Calculated properties

| Crystal | Space group | Case | Theory | Theoretical electronic band gap [eV] | measured |
|---|---|---|---|---|---|
| rhombohedral LiBiTe2 | R-3m | start: r²SCAN | GW (G₀W₀@r2SCAN) | 1.57 | - |
| cubic Na3TaTe4 | P-43m | - | HSE06 | 2.66 | - |
| Rb2O2 | P62 | start: HSE06 | GW (G₀W₀@HSE06) | 3.61 | - |
| TiFeRu4Al2 | I41/amd | - | r²SCAN | 0.00 | - |
| alpha-CsCl | - | - | HSE06 | 6.66 | band gap 8.2 eV |
| cubic NaLiTe | F-43m | - | r²SCAN | 2.91 | - |
| Ba2P2PoS5 | P-1 | - | HSE06 | 2.13 | - |
| KAgO | P42/mmc | - | HSE06 | 1.89 | - |